Simulation summary

Calculations on Ta2Nb2As5P3 (space group P1) with rev-vdW-DF2 (remark: doubtful: it includes the strain energy of another functional's geometry) yield an excess enthalpy over a mechanical mixture of Cm TaNbAs4 and Cm TaNbP4 of 21.94 meV atom⁻¹.
With HISS, we obtain for TaNbAs2P2 (space group P1) an excess enthalpy over a mechanical mixture of Cm TaNbAs4 and Cm TaNbP4 of 21.00 meV atom⁻¹.